Compound; Case; Theory; Remark; Formation energy relative to monoclinic P21/c bulk and gas-phase H2O at 0 K [meV per cation]
freestanding HfO2 membrane with (101) faces and 5 cation layers, derived from the tetragonal P42/nmc polymorph; Miller indices referred to a 3.6 × 3.6 × 5.2 Å cell, 5 H2O adsorbed per 45 Å² surface cell on each side; PBEsol on r2SCAN+rVV10 geometries; "not checked against measurements; it may have no barrier to the lower form; only metastable"; -40.3